Computed values

- gas-phase reaction MoOI4 → MoI4 + O: RPBE//PBE0-D3(BJ) (remark: not checked against measurements) reaction enthalpy at 298 K 487.0 kJ/mol
- gas-phase reaction TiCpCl3 → TiCl3 + Cp: CCSD(T)//PBE0-D3(BJ) (remark: not checked against measurements) reaction enthalpy at 298 K 329.9 kJ/mol
- gas-phase abstraction Ni(acac)2 + OH → Ni(CH3C(O)CHC(CH2)O)(acac) + H2O, acac: acetylacetonate: PBE0-D3(BJ)//ωB97X-D3(BJ) (remark: the same calculation in ωB97M-V missed its lab check on transition metals' reaction enthalpies; a ground state's spin is unsure) reaction enthalpy at 298 K -100.0 kJ/mol
- gas-phase reaction TaBr5 + NH3 → TaBr4(NH2) + HBr: ωB97M(2)//PBE0-D3(BJ) (remark: not checked against measurements) reaction enthalpy at 298 K 19.1 kJ/mol
- gas-phase oxidative addition MoCp(CO)(NO) + Si2H6 → Mo(SiH3)2Cp(CO)(NO): ωB97M-V//ωB97X-D3(BJ) (ωB97X-V for some structures) (remark: this method missed its lab check on transition metals' reaction enthalpies) reaction enthalpy at 298 K -183.0 kJ/mol, Gibbs energy of reaction at 100 °C and 1 bar -114.4 kJ/mol, Gibbs energy of reaction at 200 °C and 1 bar -95.8 kJ/mol, Gibbs energy of reaction at 300 °C and 1 bar -77.3 kJ/mol, Gibbs energy of reaction at 400 °C and 1 bar -58.9 kJ/mol
- gas-phase reaction Fe(Me-amd)2 + H2O → Fe(OH)(Me-amd) + HMe-amd, Me-amd: N,N'-dimethylacetamidinato: ωB97M-V//PBE0-D3(BJ) (remark: not checked against measurements; a ground state's spin is unsure) reaction enthalpy at 298 K 31.7 kJ/mol, Gibbs energy of reaction at 298 K and 1 bar 21 kJ/mol, Gibbs energy of reaction at 500 K and 1 bar 13 kJ/mol, Gibbs energy of reaction at 700 K and 1 bar 3 kJ/mol
- the gas-phase protolysis Ga(CH3)3 + CH3OH → Ga(CH3O)(CH3)2 + CH4: CCSD(T)//ωB97X-D3(BJ) reaction enthalpy at 298 K -89.5 kJ/mol
- gas-phase proton-transfer reaction In(CH₃)₃ + HCl → In(CH₃)₂Cl + CH₄: PBE0-D3(BJ)//ωB97X-D3(BJ) reaction enthalpy at 298 K -164.9 kJ/mol
- the gas-phase reaction IrF6 + H2 → IrHF5 + HF: ωB97M(2)//PBE0-D3(BJ) (remark: not checked against measurements) reaction enthalpy at 298 K -18.4 kJ/mol
- the gas-phase reaction Al(C2H5)2(dmap) → Al(CH3NCH2CH(CH3)O)(C2H5)2 + CH3, dmap: 1-dimethylamino-2-propoxide: r²SCAN-D4//PBE0-D3(BJ) (remark: not checked against measurements) reaction enthalpy at 298 K 275.2 kJ/mol
- the gas-phase reaction Al(CH3CH(CH2)CH3)Br2 → AlHBr2 + CH3C(CH2)CH3: RPBE//PBE0-D3(BJ) (remark: the same calculation in ωB97M-V missed its lab check) reaction enthalpy at 298 K 78.0 kJ/mol
- gas-phase reaction Al(iPr-amd)Cl2 → Al(CH3)Cl2 + CH3CH(CH3)NCNCH(CH3)CH3, iPr-amd: N,N'-diisopropylacetamidinate: r²SCAN-D4//PBE0-D3(BJ) (remark: not checked against measurements) reaction enthalpy at 298 K 276.4 kJ/mol
- exchange reaction Al(CH₃)₂Cl(g) + SiCl₄(g) → Al(CH₃)Cl₂(g) + SiCl₃CH₃(g): r²SCAN-D4//ωB97X-D3(BJ) (remark: not checked against measurements) reaction enthalpy at 298 K -88.1 kJ/mol
- the gas-phase protolysis SiH2I2 + HI → SiHI3 + H2: PW6B95-D3(BJ)//ωB97X-D3(BJ) reaction enthalpy at 298 K -67.3 kJ/mol
- gas-phase reaction Li(dmap) + H2O → Li(OH) + Hdmap, dmap: 1-dimethylamino-2-propoxo: ωB97M-V//PBE0-D3(BJ) (remark: not checked against measurements) reaction enthalpy at 298 K 42.1 kJ/mol, Gibbs energy of reaction at 298 K and 1 bar 38 kJ/mol, Gibbs energy of reaction at 500 K and 1 bar 36 kJ/mol, Gibbs energy of reaction at 700 K and 1 bar 34 kJ/mol
- gas-phase reaction Si(CH3)3(NHSi(CH3)3) + C6H5OH → Si(CH3)3(OC6H5) + Si(CH3)3(NH2), second reactant: a molecular model of a phenolic hydroxyl; surface modeled: an oxidised carbon mask, or a resist: r²SCAN-D4//ωB97X-D3(BJ) (remark: not checked against measurements) reaction enthalpy at 298 K -34.9 kJ/mol
- the gas-phase reaction Hf(CH3)2Cp2 + Si(OH)2(OSiH3)2 → Hf(OSi(OH)(OSiH3)2)(CH3)2Cp + CpH, second reactant: a molecular model of a geminal silanol; surface modeled: silica: r²SCAN-D4//ωB97X-D3(BJ) (remark: not checked against measurements) reaction enthalpy at 298 K -18.8 kJ/mol
- gas-phase proton-transfer reaction CuCl + HI → CuI + HCl: r²SCAN-D4//ωB97X-D3(BJ) (remark: the same calculation in ωB97M-V missed its lab check on transition metals' reaction enthalpies) reaction enthalpy at 298 K -41.5 kJ/mol
- insertion channel of the gas-phase SiH₂ + RuOF₄ reaction leading to RuO(SiH₂F)F₃: r²SCAN-D4//ωB97X-D3(BJ) (remark: the same calculation in ωB97M-V missed its lab check on transition metals' reaction enthalpies; a species has a lower, rearranged form) reaction enthalpy at 298 K -440.2 kJ/mol
- exchange reaction AlF₃(g) + SiH₂Cl₂(g) → AlHF₂(g) + SiHCl₂F(g): r²SCAN-D4//ωB97X-D3(BJ) (remark: not checked against measurements) reaction enthalpy at 298 K 21.5 kJ/mol
- gas-phase reaction MoOF4 + Si(OH)(NH2)3 → MoO(OSi(NH2)3)F3 + HF, second reactant: a molecular model of a silanol on nitride; surface modeled: silicon nitride: PBE0-D3(BJ)//ωB97X-D3(BJ) (ωB97X-V for some structures) (remark: not checked against measurements; the new group bends back onto the metal, which a surface may not allow) reaction enthalpy at 298 K -45.4 kJ/mol
- the gas-phase reaction CH3NNH → CH3 + NHN: RPBE//PBE0-D3(BJ) reaction enthalpy at 298 K 186.7 kJ/mol
- gas-phase reaction Al(acac)Cl2 → Al(CH3)Cl2 + CH3C(O)CHCO, acac: acetylacetonate: RPBE//PBE0-D3(BJ) (remark: not checked against measurements) reaction enthalpy at 298 K 280.5 kJ/mol
- gas-phase protolysis Ni(tmeda)Cl2 + CH3OH → Ni(tmeda)(CH3O)Cl + HCl, tmeda: tetramethylethylenediamine: ωB97M-V//ωB97X-D3(BJ) (remark: this method missed its lab check on transition metals' reaction enthalpies) reaction enthalpy at 298 K 101.9 kJ/mol, Gibbs energy of reaction at 100 °C and 1 bar 106.6 kJ/mol, Gibbs energy of reaction at 200 °C and 1 bar 108.3 kJ/mol, Gibbs energy of reaction at 300 °C and 1 bar 109.9 kJ/mol, Gibbs energy of reaction at 400 °C and 1 bar 111.5 kJ/mol